{"formula": "NaBC", "sg": "P63/mmc, hexagonal", "xc": "evGW0 from PBE", "minimum direct band gap (evGW0) [eV]": 2.03}
{"formula": "K5Mo11O31", "sg": "Pm, monoclinic", "xc": "r2SCAN+U", "remark": "the magnetic order is undecided", "net magnetization [μB/atom]": 0.12}